r²SCAN+rVV10 gives rhombohedral GeAs2Se4 (10-17) in R-3m, rhombohedral (terminated by a half layer of GeAs2Se2 over Se, from the bulk band edges) an EA of 4.37 eV.
r²SCAN+rVV10 with HSE06 band edges predicts that an In antisite on the Se site in trigonal Mg2In2Se5 in P-3m1, trigonal (2d position, fractional coordinates 1/3, 2/3, 0.4, growth conditions that best promote this defect) (remark: further charges may be stable) has a formation energy in the +1 charge state with the Fermi level at the valence band maximum of 1.82 eV, a formation energy in the 0 charge state with the Fermi level at the valence band maximum of 2.74 eV, a formation energy in the -1 charge state with the Fermi level at the valence band maximum of 3.75 eV, a formation energy in the -2 charge state with the Fermi level at the valence band maximum of 5.48 eV and a formation energy in the -3 charge state with the Fermi level at the valence band maximum of 7.36 eV.